Simulation summary

- BeZnPb2SbPAs2 (P1): DFT (LDA) (remark: doubtful: it includes the strain energy of another functional's geometry) energy relative to the composition-weighted average of BeZnPb2P2As2 and BeZnPb2Sb2As2 in their P1 forms 10.82 meV per atom